DFT results

TiRh4ZnCdAl (P4/mmm, No. 123), 1/1 superlattice | GGA-PBEsol | ΔHf: -0.66 eV atom⁻¹